Crystal  Symmetry  Case  Theory  Remark  Result
Fe2Zr4N  Fd-3m  dilute Ta impurity  r2SCAN  it replaces Zr  heat of solution at saturation -0.49 eV; change of volume -4.0 Å³ per solute atom
orthorhombic cobalt diselenide  Pnnm  dilute Al impurity  r2SCAN  it replaces Co  heat of solution at saturation 0.98 eV; change of volume 12.4 Å³ per solute atom
Cr2VC  Cmcm  dilute Nb impurity  r2SCAN  it replaces V  heat of solution at saturation 0.49 eV; change of volume 4.6 Å³ per solute atom
ZrTi7N8  Fm-3m  dilute Hf solute  r2SCAN  it replaces Zr  heat of solution at saturation -0.10 eV; change of volume -0.8 Å³ per solute atom
LaNiSn  Pnma  dilute In solute  r2SCAN  it replaces Sn  heat of solution at saturation 0.23 eV; change of volume -0.1 Å³ per solute atom
Rh3Y7  P6_3mc  dilute Mn impurity  r2SCAN  it replaces Y  heat of solution at saturation 0.70 eV; change of volume -13.2 Å³ per solute atom; solute moment 4.2 μB
In2Sc6O  Fm-3m  dilute Co impurity  r2SCAN  it replaces In  heat of solution at saturation 0.88 eV; change of volume -9.6 Å³ per solute atom; solute moment -1.9 μB
CuZrSiAs  P4/nmm  dilute Bi impurity  r2SCAN  it replaces Si  heat of solution at saturation 1.76 eV; change of volume 13.6 Å³ per solute atom
Cu2MnAl Heusler alloy  Fm-3m  dilute Se solute  r2SCAN  it replaces Cu  heat of solution at saturation 2.89 eV; change of volume 10.7 Å³ per solute atom
A15 V3Ge  Pm-3n  dilute P impurity  r2SCAN  it replaces Ge  heat of solution at saturation 0.09 eV; change of volume -4.4 Å³ per solute atom
vasilite (Pd16S7)  -  dilute Si impurity  r2SCAN  it replaces S  heat of solution at saturation 1.23 eV; change of volume 0.8 Å³ per solute atom
τ-MnAl  P4/mmm  dilute Sn solute  r2SCAN  it replaces Al  heat of solution at saturation 0.43 eV; change of volume 9.3 Å³ per solute atom
Cu4Y3Ge4  Immm  dilute B incorporated on the Ge sublattice  r2SCAN  -  heat of solution at saturation 1.30 eV; change of volume -10.0 Å³ per solute atom
D019 Fe3Sn  P63/mmc  dilute Al solute  r2SCAN  it replaces Sn  heat of solution at saturation 0.20 eV; change of volume -6.2 Å³ per solute atom; solute moment -0.1 μB
β-Al9Mn3Si  -  dilute B incorporated on the Si sublattice  r2SCAN  -  heat of solution at saturation 1.05 eV; change of volume -8.3 Å³ per solute atom; solute moment -0.1 μB
Bi2MnSr  I4/mmm  dilute P impurity  r2SCAN+rVV10  it replaces Bi  heat of solution at saturation 0.54 eV; change of volume -15.4 Å³ per solute atom
rocksalt titanium carbide  -  dilute As impurity  r2SCAN  it replaces C  heat of solution at saturation 2.55 eV; change of volume 13.1 Å³ per solute atom; strongest binding with a neighbouring vacancy 0.11 eV
D019 Co3Pt  P63/mmc  dilute Ta solute  r2SCAN  it replaces Co  heat of solution at saturation 1.15 eV; change of volume 7.0 Å³ per solute atom; solute moment -0.4 μB
AlAg2Sc  Fm-3m  dilute Ba impurity  r2SCAN  it replaces Sc  heat of solution at saturation 2.40 eV; change of volume 26.2 Å³ per solute atom
Al8ZrC7  R-3m  dilute Sb impurity  r2SCAN  it replaces Al  heat of solution at saturation 2.39 eV; change of volume 5.4 Å³ per solute atom
Hf6CO  P-31c  dilute Zn solute  r2SCAN  it replaces Hf  heat of solution at saturation 2.22 eV; change of volume -4.4 Å³ per solute atom
PdIrB  Fdd2  dilute Al impurity  r2SCAN  it replaces Pd  heat of solution at saturation -0.08 eV; change of volume -0.2 Å³ per solute atom
Fe7C3  Pnma  dilute Cu solute  r2SCAN  it replaces Fe  heat of solution at saturation 0.79 eV; change of volume 0.5 Å³ per solute atom
Ti3ZrN4  Pm-3m  dilute Al impurity  r2SCAN  it replaces Zr  heat of solution at saturation 0.40 eV; change of volume -9.0 Å³ per solute atom